At the r2SCAN+rVV10 level, a surface Rh atom (bonded to 9 Rh, and to Cl of the adsorbate; 0.1 Å above the adsorbate-free surface's top heavy atom; one of 4 alike) beside intact adsorbed TaCl5 on pristine Rh(111) (θ = 1.01 nm⁻²) shows a Rh-Rh bond length (min) of 2.65 angstrom, a d_max(Rh–Rh) of 2.73 angstrom and a r(Rh_surf–Cl_ads) of 2.52 angstrom.